First-principles data

With r2SCAN, we obtain for TiPtCuIn (F-43m) an enthalpy of formation of -0.54 eV per atom.
With r2SCAN, we obtain for TiPtSi (Pnma) an enthalpy of formation of -1.08 eV per atom.
Calculations on SrYNO (P4/mmm) with TPSS yield an enthalpy of formation of -2.16 eV per atom.
With PBEsol, we obtain for MgZn2Te3 (Pmn21) an enthalpy of formation of -0.53 eV per atom.